First-principles data

Formula & Symmetry & Functional & Calculated bandgap [eV] \\
\hline
SrZn15O16 & Cm & B3LYP & 2.90 \\